Simulation summary

- Hf<sub>6</sub>PdCu [C2/m, #12]: r2SCAN density of states within about 0.4 eV of the Fermi level 0.857 states/eV per atom
- MoPAs [C2/m, #12], neutral arsenic vacancy, 36-atom cell: PBEsol density of states within about 0.4 eV of the Fermi level 0.399 states/eV per atom
- Cu4Al3 [R-3], neutral Cu-on-Al antisite, 28-atom cell: rev-vdW-DF2 density of states within about 0.4 eV of the Fermi level 0.190 states/eV per atom
- Mg<sub>7</sub>In<sub>4</sub>Sn [P-3m1, #164], neutral indium vacancy (site 1 of 2), 48-atom cell: PBEsol density of states within about 0.4 eV of the Fermi level 0.376 states/eV per atom
- Ti<sub>2</sub>CrCN<sub>2</sub> [Immm, #71], neutral nitrogen interstitial, 30-atom cell: MVS density of states within about 0.4 eV of the Fermi level 0.261 states/eV per atom, spin polarisation near the Fermi level -13.28 %, net spin moment of the cell 11.23 μB, largest spin moment on one atom 2.532 μB
- 1T-TaS2 [P-3m1], Zn substituting for Ta, 5.56% Zn: HSE06+D3(BJ) (remark: doubtful: the cells may differ in a second way, such as a distortion that only some of them made, so their differences needn't come from the stated change) density of states within about 0.4 eV of the Fermi level 0.303 states/eV per atom
- Zr<sub>2</sub>Pt<sub>3</sub>Si<sub>4</sub> [P2<sub>1</sub>/c, #14], neutral silicon vacancy (11-fold site), 36-atom cell: HSE06 (remark: doubtful: the cells may differ in a second way, such as a distortion that only some of them made, so their differences needn't come from the stated change) density of states within about 0.4 eV of the Fermi level 0.309 states/eV per atom
- Ta5Mo3 [Pmm2], W substituting for Mo (next to 2 Mo and 6 Ta), 1 in 12: r2SCAN density of states within about 0.4 eV of the Fermi level 0.870 states/eV per atom
- Ge3SiC [C2/m]: vdW-DF3-opt1 density of states within about 0.4 eV of the Fermi level 0.090 states/eV per atom
- rhombohedral Bi [R-3m], Ge substituting for Bi, 1 in 32: HSE06 (remark: doubtful) density of states within about 0.4 eV of the Fermi level 0.196 states/eV per atom
- CaLa<sub>2</sub>SnN [P2/m, #10]: r2SCAN+D3(BJ)-ATM density of states within about 0.4 eV of the Fermi level 0.447 states/eV per atom
- TaWMo<sub>4</sub>P<sub>6</sub> [P1, #1]: HSE06 density of states within about 0.4 eV of the Fermi level 0.372 states/eV per atom
- Ca<sub>2</sub>RhF<sub>8</sub> [C2/m, #12]: BEEF-vdW density of states within about 0.4 eV of the Fermi level 0.329 states/eV per atom, spin polarisation near the Fermi level -77.49 %, largest spin moment on one atom 0.655 μB
- Al<sub>4</sub>Zr<sub>2</sub>C<sub>5</sub> [C2/m, #12], bromine substitutional on carbon (next to 6 Zr), 1 in 15: LDA density of states within about 0.4 eV of the Fermi level 0.191 states/eV per atom
- Ta<sub>2</sub>NbSb [P4<sub>2</sub>/mmc, #131], chromium substitutional on niobium, 1 in 8: HSE06 density of states within about 0.4 eV of the Fermi level 0.320 states/eV per atom
- MgSc<sub>2</sub>Pd<sub>3</sub> [P4/mmm, #123], neutral palladium vacancy (next to 4 Mg, 6 Pd and 4 Sc), 24-atom cell: OFR2 density of states within about 0.4 eV of the Fermi level 0.548 states/eV per atom